First-principles data

When scission of surface-bound CHCHCHCHCHCO into surface-bound CHCHCHCHCH and CO on Rh(100) is calculated with r²SCAN+rVV10//rev-vdW-DF2 (remark: the same calculation in rev-vdW-DF2 missed its lab check), the activation energy from the adsorbed reactant is 0.82 eV.

We ran rev-vdW-DF2 on the reaction HCOOH* → COOH* + H* on Ru(10-15) precovered with 1.2 DMPD per nm² (1.69 nm² cell, dmpd: 2,4-dimethylpentadienyl) (remark: this method missed its lab check on clean surfaces' barriers) and found that its activation energy from the adsorbed reactant is 0.38 eV and its activation energy of the reverse reaction from the separately adsorbed products is 0.93 eV.

We ran r²SCAN+rVV10//rev-vdW-DF2 on the reaction Ni(CH2CHCH2)(Cp)* → Ni(Cp)* + CH2CHCH2* on Si-terminated NiSi2(111) precovered with 2.6 N(CH3)2 per nm² (slab area 1.15 × 10⁻¹⁴ cm² per cell) (remark: the same calculation in rev-vdW-DF2 missed its lab check on clean surfaces' barriers) and found that its activation energy from the adsorbed reactant is 0.44 eV, its transition-state energy relative to the gas-phase reactant is -1.01 eV and its transition-state energy relative to that on the clean surface, both referenced to the gas phase is 0.50 eV.

When the reaction SiI3N(C(CH3)(NCH(CH3)2))(CH(CH3)2)* → SiI2N(C(CH3)(NCH(CH3)2))(CH(CH3)2)* + I* on Co/Si-terminated CoSi2(110) is calculated with RPBE//rev-vdW-DF2 (remark: a lower, chelated state may have been missed; further bonds break past the saddle; the reactant is unbound in this method, so this means little), the activation energy from the adsorbed reactant is 0.32 eV.

When MoO<sub>2</sub>(acac)2* → MoO(acac)2* + O* on Mo(110), Zn precoverage 14.3 nm⁻² (1.75 nm² cell, acac: acetylacetonate) is calculated with optB88-vdW//rev-vdW-DF2 (remark: the same calculation in rev-vdW-DF2 missed its lab check on clean surfaces' barriers), the activation energy from the adsorbed reactant is 1.30 eV and the transition-state energy relative to the gas-phase reactant is -0.65 eV.

We ran rev-vdW-DF2 on the reaction Mo(PF3)6* → Mo(PF3)5* + PF3* on Mo/N-terminated β-Mo2N(001) (remark: this method missed its lab check; a lower path, on which other bonds change too, may exist; only an estimate, as no saddle converged; further bonds break past the saddle) and found that its activation energy from the adsorbed reactant is 0.82 eV and its transition-state energy relative to the gas-phase reactant is 0.24 eV.

When the reaction Ir(EtCp)(chd)* → Ir(cyclo[CH2CHCHCHCHCH])(EtCp)* + H* on Ir(111) precovered with 5.6 NH per nm² (1.61 nm² cell, chd: 1,3-cyclohexadiene) is calculated with rev-vdW-DF2 (remark: this method missed its lab check on clean surfaces' barriers; the layer rearranges into a lower form than its reference; counts from the reactant's rearranged layer; the search may have missed a lower arrangement of the layer), the activation energy from the adsorbed reactant is 1.09 eV.

We ran RPBE//rev-vdW-DF2 on the reaction vtms* → Si(CH3)2(CHCH2)* + CH3* on Al/Cu-terminated η2-CuAl(001) (axes b < c < a) (vtms: vinyltrimethylsilane, SiC5H12) and found that its activation energy from the adsorbed reactant is 1.78 eV and its transition-state energy relative to the gas-phase reactant is 1.11 eV.

When *AlH<sub>2</sub>(CH<sub>3</sub>) → *AlH(CH<sub>3</sub>) + *H on Ni<sub>2</sub>Al<sub>3</sub>(10-11) (Al-terminated) is calculated with r²SCAN+rVV10//rev-vdW-DF2 (remark: the same calculation in rev-vdW-DF2 missed its lab check), the activation energy from the adsorbed reactant is 0.36 eV and the transition-state energy relative to the gas-phase reactant is -2.25 eV.

We ran optB88-vdW//rev-vdW-DF2 on the reaction SiHC(CH3)(NCH3)2* → Me-amd* + SiH* on Ni/Si-terminated NiSi(010) (axes b < a < c) (Me-amd: N,N'-dimethylacetamidinate) (remark: the same calculation in rev-vdW-DF2 missed its lab check) and found that its activation energy from the adsorbed reactant is 0.33 eV.

When the Ir(CH<sub>2</sub>CHCH<sub>2</sub>)* → Ir(CH<sub>2</sub>CHCH)* + H* step on IrSi(011) with Si termination, axes b < a < c, and 2.5 Cl per nm² preadsorbed (slab area 1.57 × 10⁻¹⁴ cm² per cell) is calculated with rev-vdW-DF2 (remark: this method missed its lab check on clean surfaces' barriers; the barrier may be too low, as DFT didn't follow the whole path), the activation energy from the adsorbed reactant is 1.94 eV, the activation energy of the reverse reaction from the separately adsorbed products is 1.36 eV and the transition-state energy relative to that on the clean surface, both referenced to the gas phase is 0.25 eV.

When the reaction Zr(CH3O)(MeCp)(CH3)* → Zr(MeCp)(CH3)* + CH3O* on Al-terminated D023-ZrAl3(110) is calculated with optB88-vdW//rev-vdW-DF2 (remark: the same calculation in rev-vdW-DF2 missed its lab check), the activation energy from the adsorbed reactant is 0.76 eV.

When SiH<sub>4</sub>* → SiH<sub>3</sub>* + H* on Co/Si-terminated CoSi(100) with 1.3 iPr-amd per nm² (1.56 nm² cell, iPr-amd: N,N'-diisopropylacetamidinate) is calculated with RPBE//rev-vdW-DF2 (remark: it may split as it lands; the saddle has no imaginary mode on a rigid slab; the saddle is mainly another motion than the bond's breaking), the activation energy from the adsorbed reactant is 0.03 eV.

We ran rev-vdW-DF2 on the loss of one Cl atom from adsorbed SiCl<sub>2</sub>I to the Si/Ti-terminated Ti<sub>5</sub>Si<sub>3</sub>(0001) surface, leaving SiClI* and Cl* (remark: this method missed its lab check; the program warned about an electronic state; the barrier may be too low, as DFT didn't follow the whole path) and found that its activation energy from the adsorbed reactant is 0.58 eV.

When the loss of one H atom from adsorbed CH<sub>2</sub>CHCHCH to the Hf/N-terminated HfN(100) surface, leaving CHCHCHCH* and H* is calculated with optB88-vdW//rev-vdW-DF2 (remark: the same calculation in rev-vdW-DF2 missed its lab check), the activation energy from the adsorbed reactant is 1.01 eV.

We ran RPBE//rev-vdW-DF2 on Si<sub>2</sub>H<sub>6</sub>* → SiH<sub>3</sub>SiH<sub>2</sub>* + H* on F-precovered, Si-terminated tetragonal WSi<sub>2</sub>(112) (16.9 F/nm²) (slab area 1.24 × 10⁻¹⁴ cm² per cell) (remark: the surface itself rearranges; the layer rearranges into a lower form than its reference; the layer has a lower arrangement that the search missed; counts from the reactant's rearranged layer; the top may be too high, as its layer is in a higher form than the reactant's; may include a further rebuilding of the surface; the reactant is unbound in this method, so this means little) and found that its activation energy from the adsorbed reactant is 2.20 eV.